In experiments on unstrained InF3 (R-3c), the band gap is 8.2 eV. When InF3 in R-3c (-1.5% biaxial strain in the (0001) plane) is calculated with PBE0@PBE, the theoretical band gap is 7.13 eV. When Sn$_2$Co$_4$CuMn in P4/mmm, No. 123 (under biaxial strain of +1.5% in the (001) plane) is calculated with hybrid DFT (HSE06) (remark: doubtful: it relaxed to a cell whose proportions differ from the given one's by over 8%), the theoretical band gap is 0.00 eV. We ran rSCAN on HgCsN$_3$O$_6$ in R3, No. 146 (under biaxial strain of -4.5% in the (0001) plane) and found that its theoretical band gap is 1.48 eV. When B$_6$NP$_5$ in Pmm2, No. 25 is calculated with hybrid DFT (HSE06), the theoretical band gap is 1.70 eV. When C$_{18}$H$_{14}$O$_2$Se$_2$ in P$\bar{1}$, No. 2 (in the C$_{18}$H$_{14}$O$_2$S$_2$ lattice) is calculated with HSE06+D3, the theoretical band gap is 1.38 eV. When PX-phase TiPbO$_3$ (under 20 GPa pressure) is calculated with hybrid DFT (HSE06), the theoretical band gap is 2.53 eV. We ran hybrid DFT (HSE06) on HfMgN$_2$ in P3m1, No. 156 (under biaxial strain of -1% in the (11$\bar{2}$0) plane) and found that its theoretical band gap is 3.48 eV. We ran HSE06+D3(BJ) on O in P4$_1$2$_1$2, No. 92 (under 2 GPa pressure) and found that its theoretical band gap is 3.21 eV. We ran PBE0 on dimorphite (As4S3) in Pnma (at 1.5 GPa) and found that its theoretical band gap is 3.23 eV. When SrGeF in R$\bar{3}$m, No. 166 is calculated with HSEsol, the theoretical band gap is 1.20 eV. When NbBi$_2$LiO$_6$ in R3, No. 146 (ordered, space group R3, 71% unlike pairs) is calculated with hybrid DFT (HSE06) (remark: doubtful: a label or description may not fit the structure that was computed), the theoretical band gap is 4.15 eV. We ran B3LYP on MgPb2ZnTe4 in Pmm2 (on the lattice of MgCd2ZnTe4) (remark: doubtful: the cells may differ in a second way, such as a distortion that only some of them made, so their differences needn't come from the stated change) and found that its theoretical band gap is 0.94 eV. We ran DFT (LDA) on GePbMg2O4 in Pmm2 and found that its theoretical band gap is 0.00 eV. We ran hybrid DFT (HSE06) on AlCu$_2$Ti in Fm$\bar{3}$m, No. 225 (in the TiIr$_2$Al lattice) and found that its theoretical band gap is 0.00 eV. We ran hybrid DFT (HSE06) on Ga$_2$Si$_2$O$_7$ in C2/m, No. 12 and found that its theoretical band gap is 5.60 eV. We ran DFT (r2SCAN) on Pb3Ti2O5F4 in I4/mmm (at 4 GPa) and found that its theoretical band gap is 2.14 eV.